Simulation summary

Q: What does MACE-MPA-0 (machine-learned potential) give for CN3Ti2V2 (Cmmm, #65)?
A: The volume is 9.1 Å³/atom.

Task: estimate the HISS result for Mo3Se6TaTe2 (Cm, #8) (under uniaxial strain of -1% in the [100] direction).
Answer: computed band gap 0.00 eV

Task: estimate the DFT (PBEsol) result for MoFeIrGe (F-43m) (remark: not the ground state).
Answer: lowest optical phonon at the zone centre (negative if imaginary) 149.4 cm⁻¹

Task: estimate the HSE06+D3 result for Ca2Cl6Pb (P-31m, #162) (biaxially strained by -1.5% in the (0001) plane).
Answer: strain normal to the (0001) plane 1.481 %

Task: estimate the DFT (r2SCAN) result for Cd3Hg4SSe6 (Cm, #8).
Answer: formation energy -0.45 eV/atom

Task: estimate the r2SCAN+rVV10 result for germanium carbide (P6_3/mmc, #194) (under uniaxial strain of -3.6% in the [0001] direction).
Answer: lowest optical phonon at the zone centre (negative if imaginary) 52.94 cm⁻¹

Q: What does DFT (r2SCAN) give for FeCo2Ga (Fm-3m) (-1.6% biaxial strain in the (001) plane)?
A: The density of states within about 0.2 eV of the Fermi level is 0.367 states/eV per atom, the mean Fermi velocity is 5.143 10⁵ m/s, the spin polarisation near the Fermi level is -0.10 %, the largest spin moment on one atom is 2.903 μB, the energy relative to the unstrained cell is 4.733 meV/atom and the mean in-plane stress, positive in tension is -3.961 GPa.

Q: What does SOGGA11 give for AsGaSiSr2 (P2_1/m, #11)?
A: The volume is 31.2 Å³/atom.

Q: What does DFT (r2SCAN) give for Br6OsRb (R-3m, #166) (at 1 GPa)?
A: The largest spin moment on one atom is 2.060 μB.

Task: estimate the SCAN+rVV10 result for Li2Si3O7 (Pbcm).
Answer: computed band gap 5.84 eV

Task: estimate the PET-OMat-S (machine-learned potential) result for Al4CoCu4Ni (Cm, #8) (under uniaxial strain of +1% in the [001] direction).
Answer: energy relative to the unstrained cell 0.425 meV/atom and uniaxial stress, positive in tension 1.033 GPa

Q: What does DFT (PBEsol) give for CaO2Ta (C2/m, #12)?
A: The density is 9.139 g/cm³, the mean distance to the nearest neighbour is 2.267 Å, the lattice constant a is 5.237 Å, the lattice constant b is 3.059 Å, the lattice constant c is 6.012 Å and the β of the conventional cell is 107.3 °.